First-principles data

## spinel magnesium chromite
SCAN results
heat of formation: -2.73 eV atom⁻¹
expt.: formation enthalpy = -1784.1 kJ/mol (298 K)